Formula & Space group & Case & Functional & Remark & Result & measured \\
\hline
Mo & Im-3m & (110) surface, 6.7 Å film & optB86b-vdW & doubtful: it includes the strain energy of another functional's geometry & surface energy 3.29 J/m2 & Mo (Im-3m): mean surface energy 1.96 J/m² (solid-vapor, at the melting point) \\
Zn2Cd4Se3Te3 & Cm, no. 8 & - & HSE06@PBE & - & calculated band gap 1.06 eV & - \\
In6Al & C2/m, no. 12 & - & DFT (PBE) & - & lattice constant a 11.67 Å; lattice constant b 3.328 Å; lattice constant c 9.401 Å & - \\
Hf4ZrTiN6 & C2/m, no. 12 & - & DFT (PBEsol) & - & volume 11.1 Å³/atom & - \\